With r2SCAN molecular dynamics, we obtain for the recoil ejection of HfF from the surface of hydroxylated monoclinic HfO2(-111), with 2.3 terminal OH and 2.3 bridging OH per nm², then modified (OH replaced by F: 3.1 per nm²) (kick along the outward normal to the group HfF as a whole with ligands that it shared with its neighbours, which has 6 Hf-O and 1 F-Hf bonds to the surface and whose Hf lies 2.66 Å below the highest atom, 1.31 nm² cell at 0 K, one trajectory after a recoil of 22.49 eV, the departing fragment being the kicked atoms with any ligands that hung on them, less any that have broken away) (remark: may be off, as the trajectory didn't conserve energy well) a Δz of the departing fragment at 100.3 fs of 3.53 Å, a Δz of the departing fragment at 121.3 fs of 4.03 Å, a Δz of the departing fragment at 145.3 fs of 4.52 Å, a Δz of the departing fragment at 173.8 fs of 5.02 Å, a Δz of the departing fragment at 200.8 fs of 5.51 Å and a Δz of the departing fragment at 229.3 fs of 6.02 Å.